Computed values

r²SCAN+rVV10 run on Na3SnCl6 (R3) finished: mean atomic volume = 25 Å³/atom